First-principles data

formula  system  functional  remark  Ni 2p3/2 core-level binding energy relative to E_F (calibrated against one experimental peak) [eV]
pristine (010) facet of Pnma NiSi (smallest lattice constant b)  surface Ni atom (bonded to 4 Si, and to O of the adsorbate; 0.1 Å above the adsorbate-free surface's top heavy atom) beside intact adsorbed Si(OEt)4, coverage 0.44 per nm²  r2SCAN ΔSCF on r2SCAN+rVV10 geometries  its lab check passed, but had no case like this; the thin slab distorts; the surface is metastable, as it has a lower form; its calibration, in a metal, may not carry over  852.90